First-principles data

We ran HSE06 on r2SCAN geometries on an O atom (bonded to 1 Ga and 2 Zn; 2.53 Å from the defect) at an O vacancy (charge +2; the missing O was bonded to 1 In and 2 Ga; nearest metals Ga at 2.4 Å, Zn at 2.7 Å, Ga at 2.7 Å, In at 2.8 Å and Zn at 2.8 Å) in amorphous InGaZnO4 (cooled at 3 K/ps) (remark: such values missed their lab check; a learned potential made the glass) and found that its oxygen-17 quadrupolar coupling C_Q is 4.74 MHz.